DFT results

r²SCAN predicts that MnReCl6 (space group R3) has a magnetisation μ0M in r2SCAN of 0.12 T.
r2SCAN+rVV10 predicts that La2PI (space group R-3m, no. 166) has a formation energy of -1.69 eV/atom.
GGA-PBE predicts that GdRu4Si3B (space group P4/nmm, no. 129) has a formation energy of -0.61 eV/atom.
r²SCAN predicts that KLi6AsSe2 (space group P4/nmm, no. 129) has a density of 2.83 g/cm³, an energy above competing phases of 26 meV/atom and a cohesive energy of 2.98 eV/atom.